PET-OMAD-S (machine-learned potential) gives rhombohedral NbSiC₂ (R3m, #160) a formation energy from the elements of 0.11 eV/atom.
PBEsol predicts that hexagonal LiIr (P6̄m2, #187) has a formation energy from the elements of -0.19 eV/atom.
LDA gives cubic TiMo (Pm3̄m, #221) a formation energy from the elements of -0.08 eV/atom.
PET-OMAD-S (machine-learned potential) gives In4P3As (P-43m) a formation energy from the elements of -0.20 eV/atom.
PET-OMAD-S (machine-learned potential) gives cubic BaMg₃S₄ (Pm3̄m, #221) a formation energy from the elements of -1.31 eV/atom.
LAK predicts that Heusler LiAg₂Sn (Fm3̄m, #225) has a formation energy from the elements of -0.10 eV/atom.
AM05 gives WSiC2 (P-4m2) (remark: doubtful: it includes the strain energy of another functional's geometry) a formation energy from the elements of 0.48 eV/atom.
PW91 predicts that galena (PbS) has a formation energy from the elements of -0.57 eV/atom. Measurements on PbS (Fm-3m) find a formation enthalpy of -98 kJ/mol (298 K).
PBEsol predicts that TaZrC2 (P4/mmm) has a formation energy from the elements of -0.82 eV/atom.
optB86b-vdW gives cubic Rb₂PdF₆ (Fm3̄m, #225) (remark: doubtful: it includes the strain energy of another functional's geometry) a formation energy from the elements of -2.26 eV/atom.
PBEsol predicts that AlNbCN (P3m1) has a formation energy from the elements of -0.46 eV/atom.
PBEsol gives hexagonal ScAuGe (P6₃mc, #186) a formation energy from the elements of -0.80 eV/atom.
PBEsol predicts that cubic Mo₃TiN₄ (Pm3̄m, #221) has a formation energy from the elements of -0.66 eV/atom.
PBE predicts that cubic NiAgIn₂ (Fm3̄m, #225) (remark: doubtful: it includes the strain energy of another functional's geometry) has a formation energy from the elements of 0.06 eV/atom.
PBEsol predicts that orthorhombic WNbC₂ (Imm2, #44) has a formation energy from the elements of -0.22 eV/atom.
PET-MAD-S 1.6 (machine-learned potential) predicts that trigonal ordered Hg₀.₅Mg₀.₅S (P3m1, #156) has a formation energy from the elements of -0.94 eV/atom.